Compound; Case; Functional; Result
cluster of 5 antimony atoms on hydroxylated monoclinic HfO2(-111) with terminal and bridging OH densities of 2.3 and 2.3 per nm²; lowest heaped or upright form; r²SCAN+rVV10; "closest Sb···Sb contact within the cluster 2.82 angstrom; nearest-neighbour distance to surface H 2.90 angstrom; Q_Bader of the cluster 0.15 e; sum of the Hirshfeld spin moments of the cluster atoms 0.9 μB; E_adh, frozen free-cluster reference (positive = bound) 1.16 eV"
Sb5 adsorbed on clean wurtzite ZnO(10-10); lowest heaped or upright form; r²SCAN+rVV10; "closest Sb···Sb contact within the cluster 2.76 angstrom; nearest-neighbour distance to surface O 2.05 angstrom; Q_Bader of the cluster 0.78 e; sum of the Hirshfeld spin moments of the cluster atoms 0.9 μB; E_adh, frozen free-cluster reference (positive = bound) 4.52 eV"
a 5-atom Sb cluster on Pt(111); lowest flat-lying form; r²SCAN+rVV10; "closest Sb···Sb contact within the cluster 3.28 angstrom; nearest-neighbour distance to surface Pt 2.54 angstrom; Q_Bader of the cluster 3.27 e; sum of the Hirshfeld spin moments of the cluster atoms 0.0 μB; E_adh, frozen free-cluster reference (positive = bound) 19.05 eV"
4-atom Sb cluster on bare CoSi2(111), ending in a Si-Co-Si trilayer; lowest flat-lying form; r²SCAN+rVV10; "closest Sb···Sb contact within the cluster 2.99 angstrom; nearest-neighbour distance to surface Co 2.58 angstrom; Q_Bader of the cluster 0.38 e; sum of the Hirshfeld spin moments of the cluster atoms 0.0 μB; E_adh, frozen free-cluster reference (positive = bound) 10.55 eV"
3-atom Sb cluster on the bare InP(110) surface; lowest heaped or upright form; r²SCAN+rVV10; "closest Sb···Sb contact within the cluster 2.68 angstrom; nearest-neighbour distance to surface P 2.48 angstrom; Q_Bader of the cluster 0.06 e; sum of the Hirshfeld spin moments of the cluster atoms 0.5 μB; E_adh, frozen free-cluster reference (positive = bound) 3.14 eV"